DFT results

Q: What does PBEsol give for F substituting for O (next to 2 Pt) in Ca2PtO4 in Pbam (1 in 16)?
A: The net spin moment of the cell is 1 μB and the largest spin moment on one atom is 0.429 μB.